At the HSE06 ΔSCF on r²SCAN+rVV10 geometries level, a C atom (bonded to H, 2 C and Mg; one of 3 alike) of intact adsorbed MgCp2 on clean (-111) face of HfO$_{2}$ in the monoclinic phase (surface concentration Γ = 0.76 nm⁻²) (remark: its lab check passed, but had no case like this; partly dissociated, with a bond stretched by over 18%) shows a core-level C 1s binding energy (from the vacuum level of the adsorbate-free surface, calibrated to one measured line) of 289.32 eV.
At the PBEsol ΔSCF on r²SCAN+rVV10 geometries level, a C atom (bonded to H and 2 C; C-C 1.36 to 1.44 Å; one of 2 alike) of intact adsorbed MgCp2 on dried a-SiO$_{2}$ with strained, exposed Si atoms and 1.4 free OH groups per nm² (surface concentration Γ = 0.69 nm⁻²) (remark: its lab check passed, but had no case like this; one small patch, and a learned potential made the glass; the surface is metastable, as it has a lower form; partly dissociated, with a bond stretched by over 18%; at best metastable, as a reacted form is lower) shows a core-level C 1s binding energy (from the vacuum level of the adsorbate-free surface, calibrated to one measured line) of 290.75 eV.
According to PBEsol ΔSCF on r²SCAN+rVV10 geometries, a C atom (bonded to H and 2 C, and to Zn of the surface) of intact adsorbed Pt(MeCp)Me3 on InGaZnO$_{4}$ (amorphous, 6.9 surface OH per nm²) (surface concentration Γ = 0.86 nm⁻²) (remark: its lab check passed, but had no case like this; one small patch, and a learned potential made the glass; the surface is metastable, as it has a lower form; partly dissociated, with a bond stretched by over 18%; a bond of the surface opens) has a core-level C 1s binding energy (from the vacuum level of the adsorbate-free surface, calibrated to one measured line) of 288.92 eV.
According to HSE06 ΔSCF on r²SCAN+rVV10 geometries, a C atom (in C8H17Cu2N2; bonded to 3 H and C; C-C 1.53 Å; one of 4 alike) of the adsorbed product of the step O-H* + [Cu(iPr-amd)]2 → O-Cu2(iPr-amd)* + HiPr-amd (iPr-amd = N,N'-diisopropylacetamidinato) on hydroxylated (0001) surface of α-Al$_{2}$O$_{3}$ with a bridging OH density of 15.3 nm⁻² (surface concentration Γ = 0.73 nm⁻²) (remark: its lab check passed, but had no case like this; the product may have lower forms) has a core-level C 1s binding energy (from the vacuum level of the adsorbate-free surface, calibrated to one measured line) of 289.36 eV.
At the PBEsol ΔSCF on r²SCAN+rVV10 geometries level, a C atom (in C2H6Al; bonded to 3 H and Al) of the adsorbed product of the step AlMe3 → AlMe2* + Me* on bare wurtzite ZnO(10-10) (coverage 0.75 per nm²) (remark: its lab check passed, but had no case like this; the product may have lower forms) shows a core-level C 1s binding energy (from the vacuum level of the adsorbate-free surface, calibrated to one measured line) of 288.70 eV.
At the HSE06 ΔSCF on r²SCAN+rVV10 geometries level, a C atom (bonded to 2 H and 2 C) of intact adsorbed EtCOOH on surface-hydroxylated anatase TiO$_{2}$(001) (4.7 OH_t/nm²) (surface concentration Γ = 0.78 nm⁻²) (remark: the real surface's full reconstruction is left out) shows a core-level C 1s binding energy (from the vacuum level of the adsorbate-free surface, calibrated to one measured line) of 291.02 eV.
At the HSE06 ΔSCF on r²SCAN+rVV10 geometries level, a C atom (in C8H24N4Ta; bonded to 3 H and N; C-N 1.46 Å; one of 2 alike) of reacted Ta(NMe2)5 (split into C8H24N4Ta (on Al and N) and C2H6N (on Al)) on bare AlN (10-10) substrate (surface concentration Γ = 0.59 nm⁻²) (remark: its lab check passed, but had no case like this; other products may be lower) shows a core-level C 1s binding energy (from the vacuum level of the adsorbate-free surface, calibrated to one measured line) of 292.17 eV.
According to PBEsol ΔSCF on r²SCAN+rVV10 geometries, a C atom (in a molecule with no bond to the surface; bonded to 2 H, N and C; one of 3 alike) of intact adsorbed NEt3 on bare Cu(111) (coverage 1.14 per nm²) (remark: its lab check passed, but had no case like this; a charge-transfer final state, so the main line may lie higher) has a core-level C 1s binding energy (from the Fermi level, calibrated to one measured line) of 285.30 eV.
According to PBEsol ΔSCF on r²SCAN+rVV10 geometries, a C atom (bonded to H, 2 C and Co; one of 2 alike) of intact adsorbed CoCp2 on bare Co(0001) (coverage 1.19 per nm²) (remark: its lab check passed, but had no case like this; partly dissociated, with a bond stretched by over 18%; at best metastable, as a reacted form is lower) has a core-level C 1s binding energy (from the Fermi level, calibrated to one measured line) of 284.13 eV.
At the RPBE ΔSCF on r²SCAN+rVV10 geometries level, a C atom (in C4H13N2Si; bonded to 3 H and N; one of 4 alike) of the adsorbed product of the step N-H* + SiH(NMe2)3 → N-SiH(NMe2)2* + HNMe2 on TiN(111) slab capped by a complete layer of NH in place of the next N plane (surface concentration Γ = 1.08 nm⁻²) (remark: its lab check passed, but had no case like this; an idealized termination; the product may have lower forms; the hole is probably overscreened in this small cell) shows a core-level C 1s binding energy (from the Fermi level, calibrated to one measured line) of 286.82 eV.
According to HSE06 ΔSCF on r²SCAN+rVV10 geometries, a C atom (bonded to 2 C and F) of intact adsorbed hexafluorobutadiene on monoclinic ZrO$_{2}$(-111) hydroxylated to 4.5 bridged OH groups/nm² (surface concentration Γ = 0.75 nm⁻²) (remark: its lab check passed, but had no case like this) has a core-level C 1s binding energy (from the vacuum level of the adsorbate-free surface, calibrated to one measured line) of 291.96 eV.
According to PBEsol ΔSCF on r²SCAN+rVV10 geometries, a C atom (in C14H18Ru; bonded to 2 H and 2 C; one of 2 alike) of reacted Ru(EtCp)2 (rearranged) on bare Ru(0001) (coverage 0.99 per nm²) (remark: its lab check passed, but had no case like this; other products may be lower; the hole is probably overscreened in this small cell; a charge-transfer final state, so the main line may lie higher) has a core-level C 1s binding energy (from the Fermi level, calibrated to one measured line) of 285.56 eV.
At the HSE06 ΔSCF on r²SCAN+rVV10 geometries level, a C atom (in C4H10N; bonded to 3 H and C; one of 2 alike) of reacted SiH2(NEt2)2 (split into C4H12NSi (on Si) and C4H10N (on Si)) on bare Si(100) slab with p(2×2) dimer buckling (surface concentration Γ = 0.42 nm⁻²) (remark: its lab check passed, but had no case like this; other products may be lower) shows a core-level C 1s binding energy (from the vacuum level of the adsorbate-free surface, calibrated to one measured line) of 289.47 eV.
At the RPBE ΔSCF on r²SCAN+rVV10 geometries level, a C atom (bonded to H, 2 C and Ru, and to Ni of the surface) of intact adsorbed Ru(EtCp)2 on NiSi(010) (clean surface, Pnma indexing, b = shortest axis) (surface concentration Γ = 0.44 nm⁻²) (remark: its lab check passed, but had no case like this; the thin slab distorts; the surface is metastable, as it has a lower form; partly dissociated, with a bond stretched by over 18%) shows a core-level C 1s binding energy (from the Fermi level, calibrated to one measured line) of 284.60 eV.
At the r²SCAN ΔSCF on r²SCAN+rVV10 geometries level, a C atom (bonded to H, 2 C and Mo; C-C 1.45 to 1.48 Å, C-Mo 2.27 Å) of intact adsorbed Mo(C6H6)2 on clean (110) surface of tungsten (surface concentration Γ = 0.88 nm⁻²) (remark: its lab check passed, but had no case like this; partly dissociated, with a bond stretched by over 18%) shows a core-level C 1s binding energy (from the Fermi level, calibrated to one measured line) of 283.66 eV.
At the PBEsol ΔSCF on r²SCAN+rVV10 geometries level, a C atom (in a molecule with no bond to the surface; bonded to 3 H and C; one of 4 alike) of intact adsorbed Zr(NEtMe)4 on (0001) surface of β-Si$_{3}$N$_{4}$ with NH$_{2}$ and NH coverages of 6.0 and 6.0 nm⁻² (surface concentration Γ = 0.67 nm⁻²) (remark: its lab check passed, but had no case like this) shows a core-level C 1s binding energy (from the vacuum level of the adsorbate-free surface, calibrated to one measured line) of 289.26 eV.
At the PBEsol ΔSCF on r²SCAN+rVV10 geometries level, a C atom (in C5H5; bonded to H and 2 C; one of 4 alike) of the adsorbed product of the step CoCp2 → Co(C5H5)* + C5H5* on clean (111) surface of aluminum (surface concentration Γ = 0.91 nm⁻²) (remark: its lab check passed, but had no case like this; the product may have lower forms) shows a core-level C 1s binding energy (from the Fermi level, calibrated to one measured line) of 284.22 eV.
At the PBEsol ΔSCF on r²SCAN+rVV10 geometries level, a C atom (in C2H5; bonded to 2 H and C, and to Pt of the surface; one of 2 alike) of reacted GaEt3 (split into C2H5Ga (on Pt) and 2 × C2H5 (on Pt)) on clean (111) surface of platinum (surface concentration Γ = 0.94 nm⁻²) (remark: its lab check passed, but had no case like this; other products may be lower) shows a core-level C 1s binding energy (from the Fermi level, calibrated to one measured line) of 283.37 eV.
At the PBEsol ΔSCF on r²SCAN+rVV10 geometries level, a surface C atom (bonded to 3 Si, and to Si of the adsorbate; 0.1 Å above the adsorbate-free surface's top heavy atom) beside reacted SiMe3Cl (split into C2H6ClSi (on C and Si) and CH3 (on Si)) on 4H-SiC slab with a bare (11-20) face (surface concentration Γ = 0.93 nm⁻²) (remark: its lab check passed, but had no case like this; other products may be lower) shows a core-level C 1s binding energy (from the vacuum level of the adsorbate-free surface, calibrated to one measured line) of 288.88 eV and a core-level C 1s binding-energy shift (relative to the substrate's own line) of 0.78 eV.
According to HSE06 ΔSCF on r²SCAN+rVV10 geometries, a C atom (in C6H18N3Zr; bonded to 3 H and N; one of 6 alike) of the adsorbed product of the step O-H* + Zr(NMe2)4 → O-Zr(NMe2)3* + HNMe2 on Ge(100)-(2×1):H,OH with one of each on every dimer and all OH along the same edge of the row (surface concentration Γ = 0.78 nm⁻²) (remark: its lab check passed, but had no case like this; the product may have lower forms) has a core-level C 1s binding energy (from the vacuum level of the adsorbate-free surface, calibrated to one measured line) of 290.38 eV.
According to r²SCAN ΔSCF on r²SCAN+rVV10 geometries, a C atom (in CH3; bonded to 3 H, and to Si of the surface) of reacted Pt(MeCp)Me3 (split into C8H13Pt (on Ge and Si) and CH3 (on Si)) on bare Si0.5Ge0.5(100), with buckled dimers (p(2×2)) (coverage 0.82 per nm²) (remark: its lab check passed, but had no case like this; one random arrangement of the alloy; other products may be lower) has a core-level C 1s binding energy (from the vacuum level of the adsorbate-free surface, calibrated to one measured line) of 288.83 eV.
At the PBEsol ΔSCF on r²SCAN+rVV10 geometries level, a C atom (in C8H13Pt; bonded to 3 H and Pt) of reacted Pt(MeCp)Me3 (split into C8H13Pt (on Ta) and CH3 (on Ta)) on bare Ta(110) (coverage 0.81 per nm²) (remark: its lab check passed, but had no case like this; other products may be lower) shows a core-level C 1s binding energy (from the Fermi level, calibrated to one measured line) of 283.44 eV.